Computed values

Calculations on magnesium at the silicon position paired with a hydrogen interstitial in β-silicon nitride (charge 0, spin 1/2, about Cs symmetry, nucleus: Mg with 4 N at 1.92 to 2.07 Å and 1 H at 2.12 Å, part of the defect, 1.94 Å from the atom with the most spin) with DFT-HSE06 yield a quadrupole coupling eQVzz/h of ²⁵Mg of 16.4 MHz, a field-gradient asymmetry η of 0.42, a net spin on the atom (in its Voronoi cell) of -0.001 electrons, a net s spin on the atom (in its PAW sphere) of -0.002 electrons, a net p spin on the atom (in its PAW sphere) of -0.002 electrons and a net d spin on the atom (in its PAW sphere) of 0.001 electrons.

Calculations on an oxygen vacancy in magnesium oxide (MgO) (charge +1, spin 1/2, about Oh symmetry, nucleus: Mg with 5 O at 2.01 to 2.09 Å, with the most spin, mean of 6 alike) with PBEsol on HSE06 geometries yield a quadrupole coupling eQVzz/h of ²⁵Mg of 5.62 MHz and a net spin on the atom (in its Voronoi cell) of 0.119 electrons.